Relaxed structures from a DFT study of As on Ga's site at the Ga core of the perfect 60° dislocation in GaP (F-43m)

They can include metastable forms and reference structures, such as a clean host or a free molecule. Learned potentials proposed many of the starting structures, and made any amorphous part.

The defect in the dipole's cell (AsGa287P288, charge +1, net moment 1 μB), relaxed in r2SCAN:
576
Lattice="18.2202 -18.9769 -0.8794 21.7806 18.9769 0.4988 0 0 15.4207" pbc="T T T"
P 23.826 -0.42 -0.213
P 22.117 -3.567 0.005
Ga 17.618 -2.766 -0.013
Ga 24.33 -2.76 0.011
P 20.067 -6.721 0.145
Ga 22.283 -5.934 0.127
P 15.47 -3.606 0.068
P 19.866 -16.207 0.187
Ga 15.544 -15.401 0.238
Ga 22.156 -15.41 0.188
P 22.305 -13.038 0.216
Ga 24.578 -12.279 0.235
Ga 17.879 -12.241 0.243
P 17.909 -9.884 0.244
P 24.624 -9.88 0.214
Ga 20.126 -9.086 0.203
P 26.876 -6.651 0.192
Ga 15.637 -5.952 0.202
P 29.153 -3.301 0.175
P 15.66 -13.049 0.298
Ga 26.877 -9.078 0.254
Ga 29.128 -5.774 0.255
P 10.662 -0.66 0.263
Ga 13.531 -9.115 0.356
P 13.471 -6.79 0.36
Ga 11.186 -2.928 0.384
P 11.333 -9.891 0.48
Ga 31.58 -2.681 0.472
Ga 9.107 -6.131 0.587
P 38.909 -0.42 0.628
P 6.884 -6.784 0.693
P 9.096 -3.844 0.707
P 32.344 -0.305 0.702
Ga 34.662 0.452 0.667
Ga 4.985 -2.749 0.842
P 35.098 2.775 0.785
Ga 30.892 3.838 0.92
Ga 33.128 6.779 0.914
P 5.524 -0.431 1.034
Ga 7.875 0.297 1.043
Ga 1.192 0.425 1.006
Ga 29.021 0.858 1.033
P 30.902 6.122 1.028
P 8.494 2.63 1.107
Ga 28.666 9.882 1.124
P 28.719 3.123 1.185
Ga 10.915 3.315 1.232
P 10.883 5.773 1.213
Ga 26.485 6.823 1.214
P 13.133 9.082 1.233
P 26.457 9.142 1.225
P 24.332 5.952 1.315
Ga 13.127 6.654 1.284
P 19.873 9.081 1.332
Ga 15.387 9.872 1.302
Ga 22.089 9.887 1.309
P 22.146 12.248 1.335
P 15.451 12.269 1.304
Ga 17.724 13.031 1.349
Ga 24.362 13.068 1.297
P 15.623 2.728 1.414
Ga 17.836 3.544 1.444
Ga 24.461 3.603 1.368
P 17.694 5.916 1.362
Ga 19.91 6.714 1.36
P 17.921 15.403 1.405
P 24.535 15.423 1.374
Ga 20.212 16.214 1.416
P 13.864 -0.512 1.498
P 22.314 2.754 1.462
Ga 16.012 0.369 1.597
P 20.524 -0.422 1.687
P 27.189 -0.332 1.728
Ga 22.689 0.407 1.68
P 18.757 -3.574 1.936
Ga 20.942 -2.769 1.903
P 25.569 -3.51 1.982
Ga 14.347 -2.81 1.977
Ga 27.814 -2.649 2.022
Ga 18.809 -15.399 2.124
Ga 21.203 -12.242 2.145
P 21.246 -9.871 2.133
Ga 23.487 -9.089 2.132
P 16.743 -6.745 2.13
P 23.448 -6.706 2.07
Ga 18.934 -5.934 2.065
Ga 25.682 -5.896 2.096
P 16.56 -16.226 2.157
P 18.961 -13.037 2.163
Ga 14.595 -12.251 2.239
P 27.997 -9.919 2.2
Ga 16.808 -9.098 2.176
P 30.263 -6.622 2.212
P 14.608 -9.911 2.269
Ga 12.373 -6.03 2.303
Ga 32.551 -5.9 2.345
P 12.257 -3.712 2.291
Ga 10.228 -9.156 2.43
P 32.711 -3.504 2.391
P 10.203 -6.854 2.488
Ga 35.07 -2.761 2.457
As 31.235 0.704 2.538
Ga 5.845 -5.968 2.645
P 35.617 -0.426 2.579
Ga 37.904 0.409 2.57
P 5.932 -3.631 2.745
Ga 8.145 -2.972 2.674
Ga 34.134 3.617 2.733
P 31.879 2.936 2.827
P 34.156 5.948 2.823
P 2.215 -0.399 2.93
P 8.765 -0.706 2.995
Ga 4.509 0.412 2.96
P 5.019 2.751 2.994
Ga 7.372 3.473 3.029
P 7.469 5.872 3.049
Ga 29.79 6.843 2.976
P 29.774 9.147 3.031
Ga 27.616 3.787 3.139
P 27.594 6.093 3.131
Ga 9.753 6.622 3.12
Ga 12.007 9.915 3.141
P 12.175 2.61 3.198
P 14.304 5.886 3.234
Ga 23.225 6.74 3.247
P 16.518 9.081 3.24
P 23.184 9.094 3.231
Ga 25.374 9.92 3.168
P 25.412 12.258 3.211
Ga 12.621 0.239 3.316
P 25.554 2.814 3.317
Ga 14.409 3.494 3.302
P 21.035 5.925 3.294
Ga 16.541 6.696 3.277
Ga 18.759 9.867 3.26
P 18.825 12.239 3.274
Ga 21.067 13.041 3.272
P 21.263 15.405 3.335
Ga 23.514 16.24 3.317
P 19.001 2.75 3.396
Ga 21.186 3.564 3.374
P 17.192 -0.427 3.571
P 23.873 -0.403 3.636
Ga 19.364 0.395 3.574
Ga 26.008 0.504 3.592
Ga 17.617 -2.768 3.842
P 15.469 -3.608 3.923
P 22.122 -3.56 3.86
Ga 24.334 -2.749 3.866
P 19.865 -16.207 4.045
Ga 22.156 -15.41 4.045
P 20.069 -6.719 4
P 26.875 -6.652 4.046
Ga 22.285 -5.93 3.982
P 29.143 -3.299 4.025
Ga 15.529 -15.404 4.094
P 22.305 -13.038 4.072
Ga 24.578 -12.279 4.09
Ga 17.875 -12.242 4.096
P 17.909 -9.884 4.099
P 24.623 -9.881 4.069
Ga 20.126 -9.085 4.057
Ga 26.877 -9.078 4.109
Ga 15.635 -5.954 4.057
Ga 29.125 -5.771 4.109
P 10.662 -0.66 4.121
P 15.655 -13.051 4.155
Ga 13.527 -9.121 4.212
P 13.47 -6.795 4.214
Ga 11.186 -2.928 4.24
P 11.329 -9.902 4.333
Ga 31.567 -2.657 4.281
Ga 9.107 -6.131 4.442
P 32.23 -0.282 4.448
P 6.885 -6.784 4.549
P 38.91 -0.422 4.49
Ga 34.599 0.456 4.484
P 9.097 -3.844 4.562
Ga 4.985 -2.75 4.698
P 35.075 2.773 4.658
Ga 30.874 3.794 4.849
Ga 33.122 6.766 4.777
P 5.526 -0.432 4.89
Ga 7.876 0.297 4.898
Ga 1.192 0.425 4.865
P 30.9 6.089 4.861
P 8.495 2.63 4.962
P 28.726 3.009 5.014
Ga 28.666 9.882 4.982
Ga 10.915 3.315 5.088
P 10.883 5.773 5.068
Ga 13.127 6.655 5.139
Ga 26.486 6.825 5.075
P 13.133 9.083 5.089
P 26.458 9.143 5.083
Ga 24.451 3.607 5.242
P 17.694 5.916 5.219
P 24.332 5.955 5.174
Ga 19.91 6.713 5.218
P 19.874 9.081 5.189
Ga 15.386 9.874 5.158
Ga 22.089 9.886 5.166
P 22.146 12.247 5.192
P 15.45 12.273 5.159
Ga 17.723 13.031 5.203
Ga 24.363 13.067 5.156
P 24.535 15.422 5.231
P 15.624 2.727 5.269
P 22.309 2.753 5.32
Ga 17.837 3.544 5.3
P 17.918 15.403 5.261
Ga 20.211 16.213 5.271
P 13.864 -0.513 5.353
P 20.531 -0.42 5.537
Ga 16.013 0.369 5.452
Ga 22.7 0.407 5.521
P 27.148 -0.345 5.576
P 18.758 -3.571 5.791
P 25.571 -3.514 5.836
Ga 14.347 -2.811 5.832
Ga 20.944 -2.768 5.758
Ga 29.035 0.874 5.833
P 23.447 -6.707 5.925
Ga 18.936 -5.93 5.92
Ga 27.821 -2.66 5.896
P 16.546 -16.228 6.01
Ga 18.799 -15.401 5.977
P 18.956 -13.039 6.017
Ga 21.2 -12.243 5.999
P 21.245 -9.872 5.987
Ga 16.812 -9.09 6.032
Ga 23.485 -9.09 5.986
P 16.746 -6.74 5.985
Ga 25.682 -5.899 5.952
Ga 14.605 -12.234 6.099
P 14.616 -9.898 6.125
P 27.998 -9.917 6.055
P 30.263 -6.613 6.065
P 12.257 -3.714 6.145
Ga 12.373 -6.032 6.158
Ga 32.546 -5.871 6.188
P 32.697 -3.46 6.229
Ga 10.229 -9.161 6.285
P 10.203 -6.857 6.342
Ga 35.057 -2.75 6.306
P 35.556 -0.413 6.415
Ga 37.865 0.41 6.412
Ga 5.845 -5.969 6.501
Ga 8.144 -2.973 6.53
Ga 31.332 0.708 6.503
P 5.932 -3.633 6.601
Ga 34.109 3.654 6.609
P 31.91 2.961 6.718
P 34.179 5.975 6.683
P 2.216 -0.399 6.786
Ga 4.51 0.412 6.816
P 5.019 2.751 6.849
Ga 29.804 6.825 6.827
P 8.764 -0.707 6.851
Ga 7.372 3.474 6.885
P 7.47 5.873 6.904
P 29.778 9.133 6.88
Ga 27.639 3.773 6.969
P 27.605 6.079 6.979
Ga 9.754 6.624 6.975
Ga 12.008 9.922 6.996
Ga 25.376 9.915 7.028
P 12.175 2.61 7.053
P 14.304 5.887 7.089
Ga 16.54 6.697 7.132
Ga 23.226 6.741 7.107
P 16.518 9.083 7.094
P 23.184 9.095 7.089
Ga 18.758 9.868 7.115
P 18.823 12.241 7.129
P 25.412 12.254 7.069
Ga 21.065 13.042 7.128
Ga 12.621 0.238 7.171
P 25.567 2.805 7.172
Ga 14.41 3.494 7.157
Ga 21.186 3.562 7.234
P 21.037 5.924 7.152
P 21.261 15.405 7.19
Ga 23.512 16.241 7.172
P 19.001 2.751 7.254
P 17.197 -0.425 7.426
Ga 19.37 0.396 7.428
P 23.846 -0.415 7.496
Ga 25.971 0.481 7.46
P 22.12 -3.564 7.715
Ga 17.619 -2.766 7.697
Ga 24.334 -2.758 7.722
Ga 22.284 -5.933 7.837
P 15.47 -3.605 7.779
P 19.86 -16.207 7.897
Ga 22.152 -15.411 7.898
P 22.303 -13.038 7.926
Ga 24.577 -12.279 7.945
P 24.623 -9.881 7.924
Ga 20.125 -9.086 7.913
P 20.067 -6.721 7.855
P 26.878 -6.651 7.902
Ga 15.637 -5.951 7.912
P 29.161 -3.296 7.888
Ga 15.515 -15.411 7.952
P 15.656 -13.055 8.01
Ga 17.873 -12.245 7.953
P 17.909 -9.885 7.954
Ga 26.877 -9.077 7.964
Ga 29.128 -5.763 7.965
P 10.662 -0.662 7.974
Ga 13.528 -9.117 8.068
P 13.471 -6.791 8.07
Ga 11.186 -2.93 8.095
P 11.331 -9.896 8.19
Ga 31.606 -2.636 8.168
Ga 9.108 -6.134 8.296
P 38.891 -0.418 8.331
P 6.886 -6.791 8.402
P 9.097 -3.847 8.416
P 32.255 -0.315 8.37
Ga 34.564 0.432 8.363
P 35.069 2.761 8.51
Ga 4.984 -2.75 8.553
Ga 33.122 6.772 8.633
P 5.525 -0.432 8.745
Ga 1.18 0.426 8.712
Ga 30.902 3.809 8.683
P 30.899 6.103 8.732
Ga 7.875 0.297 8.754
P 8.495 2.63 8.817
Ga 28.669 9.873 8.833
P 28.749 3 8.862
Ga 10.915 3.316 8.943
P 10.883 5.774 8.923
Ga 26.5 6.801 8.932
P 13.132 9.086 8.943
P 26.463 9.126 8.938
P 24.338 5.95 9.029
Ga 13.127 6.657 8.994
P 19.872 9.082 9.044
Ga 15.384 9.884 9.008
Ga 22.087 9.887 9.022
P 22.145 12.249 9.047
P 15.444 12.285 9.005
Ga 24.361 13.07 9.009
P 15.624 2.728 9.125
Ga 24.465 3.601 9.098
P 17.693 5.918 9.074
Ga 19.909 6.715 9.073
Ga 17.719 13.039 9.056
P 17.911 15.41 9.11
P 24.534 15.424 9.085
Ga 20.203 16.216 9.123
P 13.865 -0.512 9.208
P 22.317 2.752 9.177
Ga 17.836 3.545 9.156
Ga 16.013 0.37 9.306
P 20.529 -0.421 9.396
P 27.161 -0.341 9.428
Ga 22.696 0.406 9.386
P 18.758 -3.571 9.646
Ga 20.944 -2.768 9.614
P 25.572 -3.514 9.692
Ga 14.347 -2.81 9.687
Ga 27.822 -2.658 9.744
Ga 29.074 0.857 9.685
Ga 18.799 -15.401 9.833
P 21.246 -9.872 9.843
Ga 23.486 -9.09 9.841
P 16.747 -6.74 9.84
P 23.448 -6.708 9.78
Ga 18.936 -5.93 9.775
Ga 25.682 -5.899 9.806
P 16.55 -16.228 9.864
P 18.958 -13.039 9.872
Ga 21.201 -12.243 9.854
P 27.998 -9.918 9.91
Ga 16.813 -9.09 9.886
P 30.263 -6.617 9.921
Ga 14.604 -12.235 9.951
P 14.617 -9.898 9.98
Ga 12.373 -6.03 10.014
P 12.257 -3.712 10.001
Ga 10.228 -9.158 10.14
Ga 32.55 -5.886 10.054
P 32.71 -3.496 10.099
P 10.203 -6.855 10.198
Ga 35.06 -2.753 10.167
P 35.586 -0.419 10.271
Ga 37.875 0.408 10.271
Ga 5.846 -5.971 10.353
Ga 8.146 -2.973 10.384
Ga 31.367 0.689 10.361
P 5.933 -3.634 10.454
Ga 34.106 3.649 10.457
P 34.18 5.973 10.538
P 2.207 -0.397 10.636
P 31.907 2.957 10.572
P 8.766 -0.707 10.705
Ga 4.504 0.412 10.668
P 5.017 2.751 10.703
Ga 7.371 3.474 10.739
Ga 29.803 6.834 10.686
P 29.775 9.14 10.74
Ga 27.667 3.735 10.839
P 7.469 5.872 10.759
P 27.616 6.052 10.841
Ga 9.753 6.624 10.83
P 12.175 2.61 10.908
P 14.304 5.888 10.944
P 16.514 9.09 10.947
P 23.185 9.093 10.941
Ga 12.007 9.921 10.851
Ga 25.376 9.918 10.873
P 25.412 12.256 10.919
Ga 12.621 0.239 11.026
P 25.577 2.8 11.031
Ga 14.409 3.495 11.012
P 21.037 5.924 11.005
Ga 16.539 6.702 10.986
Ga 23.227 6.738 10.959
Ga 18.756 9.872 10.969
P 18.82 12.245 10.982
Ga 21.062 13.045 10.982
P 21.257 15.409 11.042
Ga 23.508 16.242 11.026
P 19.003 2.751 11.107
Ga 21.189 3.563 11.088
P 17.193 -0.426 11.28
Ga 19.365 0.396 11.282
Ga 25.991 0.478 11.318
P 23.858 -0.414 11.354
P 15.47 -3.606 11.633
P 22.12 -3.564 11.57
Ga 17.618 -2.766 11.552
Ga 24.334 -2.758 11.576
P 20.068 -6.721 11.71
Ga 22.284 -5.933 11.692
P 29.162 -3.298 11.741
P 19.864 -16.207 11.751
Ga 15.521 -15.409 11.805
Ga 22.154 -15.41 11.753
P 22.304 -13.038 11.782
Ga 24.578 -12.279 11.8
Ga 17.876 -12.244 11.807
P 17.91 -9.885 11.809
P 24.624 -9.881 11.779
Ga 20.126 -9.086 11.768
Ga 26.877 -9.077 11.819
P 26.878 -6.651 11.757
Ga 15.637 -5.952 11.767
Ga 29.128 -5.764 11.819
P 10.662 -0.659 11.831
P 15.659 -13.054 11.864
Ga 13.528 -9.117 11.922
P 13.471 -6.791 11.925
P 11.331 -9.896 12.045
Ga 11.186 -2.928 11.951
Ga 31.608 -2.651 12.019
Ga 9.108 -6.131 12.152
P 38.9 -0.419 12.191
P 32.289 -0.336 12.231
Ga 34.595 0.431 12.211
P 6.886 -6.786 12.258
P 9.097 -3.845 12.272
Ga 4.984 -2.75 12.406
P 35.076 2.762 12.361
Ga 30.896 3.806 12.522
Ga 33.12 6.771 12.483
P 5.523 -0.432 12.597
Ga 7.874 0.297 12.607
Ga 1.184 0.426 12.571
P 30.897 6.101 12.59
P 8.494 2.63 12.672
Ga 28.668 9.88 12.689
P 28.762 2.968 12.762
Ga 10.914 3.316 12.798
P 10.883 5.774 12.778
Ga 13.126 6.656 12.849
Ga 26.49 6.82 12.765
P 13.132 9.085 12.799
P 26.459 9.14 12.783
P 17.693 5.918 12.926
P 24.337 5.948 12.882
Ga 19.909 6.715 12.926
P 19.872 9.083 12.896
Ga 15.385 9.88 12.87
Ga 22.088 9.888 12.874
P 22.145 12.25 12.9
P 15.446 12.279 12.872
Ga 17.72 13.036 12.914
Ga 24.361 13.069 12.862
P 24.533 15.424 12.938
P 15.623 2.728 12.979
P 22.319 2.754 13.03
Ga 17.836 3.546 13.009
Ga 24.47 3.597 12.955
P 17.915 15.407 12.97
Ga 20.206 16.216 12.981
P 13.865 -0.512 13.063
P 20.524 -0.421 13.248
Ga 16.013 0.37 13.162
Ga 22.689 0.407 13.234
P 27.167 -0.345 13.295
P 18.757 -3.572 13.501
P 25.569 -3.516 13.547
Ga 14.348 -2.81 13.543
Ga 20.943 -2.769 13.468
P 23.446 -6.709 13.635
Ga 18.936 -5.931 13.63
Ga 27.818 -2.658 13.59
P 16.557 -16.228 13.717
Ga 18.806 -15.4 13.687
P 18.959 -13.038 13.728
Ga 21.202 -12.243 13.71
P 21.245 -9.873 13.698
Ga 16.814 -9.09 13.741
Ga 23.486 -9.091 13.697
P 16.746 -6.74 13.695
Ga 25.681 -5.901 13.66
Ga 29.079 0.831 13.674
Ga 14.609 -12.233 13.803
P 14.617 -9.897 13.835
P 27.998 -9.917 13.765
P 30.264 -6.616 13.777
Ga 12.374 -6.03 13.869
Ga 32.55 -5.885 13.919
P 12.258 -3.712 13.856
Ga 10.23 -9.155 13.994
P 32.709 -3.48 13.966
Ga 35.068 -2.755 14.026
P 10.204 -6.853 14.053
P 35.591 -0.42 14.133
Ga 37.886 0.408 14.13
Ga 5.844 -5.968 14.209
Ga 8.144 -2.972 14.239
Ga 31.444 0.695 14.195
P 5.931 -3.632 14.309
Ga 34.121 3.656 14.303
P 31.915 2.969 14.417
P 34.182 5.978 14.39
P 2.214 -0.398 14.492
Ga 4.509 0.412 14.524
Ga 29.798 6.841 14.536
P 8.763 -0.706 14.56
P 5.019 2.751 14.558
Ga 7.371 3.474 14.594
P 7.47 5.872 14.615
P 29.777 9.146 14.596
Ga 27.647 3.811 14.656
P 27.595 6.109 14.684
Ga 9.754 6.624 14.686
Ga 12.008 9.919 14.707
Ga 25.375 9.916 14.729
P 12.174 2.61 14.763
P 14.304 5.887 14.799
Ga 16.541 6.697 14.841
Ga 23.226 6.741 14.81
P 16.518 9.082 14.803
P 23.183 9.095 14.795
Ga 18.758 9.868 14.824
P 18.823 12.241 14.838
P 25.412 12.255 14.774
Ga 21.065 13.043 14.837
Ga 12.621 0.239 14.881
P 25.589 2.794 14.884
Ga 14.409 3.494 14.867
Ga 21.186 3.562 14.94
P 21.037 5.924 14.858
P 21.262 15.407 14.898
Ga 23.512 16.241 14.881
P 19.001 2.751 14.961
P 17.194 -0.426 15.136
Ga 19.367 0.396 15.138
Ga 25.955 0.447 15.167
